compound & symmetry & system & theory & result \\
\hline
Ti$_3$CrCo$_4$Si$_4$ & Pmc2$_1$ & - & PBEsol+DMFT at 600 K with a fixed double counting & magnetic ions' share of the states at the poorer edge of the gap by DMFT, taken as 0 if there is no gap or a wide band sets it 0.00 % \\
NiCoTe$_3$ & C2/m & no spin & r2SCAN+rVV10 & volume 21.9 Å³/atom \\
Hf$_3$WN$_6$ & Cmc2$_1$ & - & r2SCAN & density 10.93 g/cm³; energy above competing phases 43 meV/atom; cohesive energy 7.01 eV/atom \\
MnB$_4$ (manganese tetraboride) & Pnnm & - & r2SCAN & energy of formation -0.23 eV/atom \\
Ti$_2$Mo$_3$Al$_5$ & R$\bar{3}$m & - & r2SCAN & volume 15.4 Å³/atom \\
calcite-type iron borate & R$\bar{3}$c & - & r2SCAN+U & net moment 0.00 μB/atom \\
Sc$_3$Zr$_4$S$_7$ & P$\bar{6}$ & - & r2SCAN+rVV10 & density 4.82 g/cm³; energy above competing phases 78 meV/atom; cohesive energy 6.09 eV/atom; states at Fermi level 0.40 per eV per atom \\
FeNbTe & F$\bar{4}$3m & - & r2SCAN+rVV10 & largest atomic moment 0.66 μB; magnetisation 0.20 T; size of the spin polarisation at Fermi level 71 %; lead of parallel spins over the best other order 27 meV per magnetic atom \\
Zn$_2$In$_2$Se$_5$ & P2$_1$ & - & r2SCAN+rVV10 & volume 25.9 Å³/atom \\
TiCF$_7$ & P2$_1$/c & - & r2SCAN+U+rVV10 & volume 12.1 Å³/atom \\
V$_4$N$_3$ & Pbam & - & r2SCAN & bulk modulus 253 GPa \\
CoGaVO$_4$ & Imma & - & r2SCAN+U & density 5.46 g/cm³; energy above competing phases 13 meV/atom \\